When KBiHf2O6 (No. 38) is calculated with MACE-MPA-0 (machine-learned potential), the G_VRH is 70.31 GPa, the isotropic Young's modulus in the Voigt–Reuss–Hill (VRH) scheme is 179.7 GPa, the isotropic Poisson ratio (VRH) is 0.278, the aggregate compressional wave velocity VP is 5.335 km/s, the aggregate shear-wave velocity VS is 2.961 km/s and the elastic Debye temperature θD is 402.5 K.
When Sn2Sb2O5 (No. 164) is calculated with DFT (LDA), the enthalpy of formation is -0.92 eV per atom.
We ran DFT-PBEsol on ScP2S4I (No. 123) and found that its near-Fermi-level density of states (DOS, window half-width ≈ 0.2 eV) is 0.282 states/eV per atom.
We ran MACE-MPA-0 (machine-learned potential) on ordered Ge0.75Si0.25 (No. 156) (biaxially strained by +1.2% in the (0001) plane) (remark: without LO-TO splitting) and found that its ω_max(Γ) is 322 1/cm.